Calculated properties

Task: estimate the HSE06 + spin-orbit coupling result for electrons in Bi2MoO6 [Cmce].
Answer: S at carrier concentration 1e+18 cm⁻³ and T = 900 K -494 uV/K, S at carrier concentration 1e+19 cm⁻³ and T = 900 K -359 uV/K and S at carrier concentration 1e+20 cm⁻³ and T = 900 K -164 uV/K

Task: estimate the HSE06 + spin-orbit coupling result for electrons in TiFeCoAl [F-43m].
Answer: S at carrier concentration 1e+18 cm⁻³ and T = 900 K -828 uV/K, S at carrier concentration 1e+19 cm⁻³ and T = 900 K -648 uV/K, S at carrier concentration 1e+20 cm⁻³ and T = 900 K -451 uV/K and S at carrier concentration 1e+21 cm⁻³ and T = 900 K -257 uV/K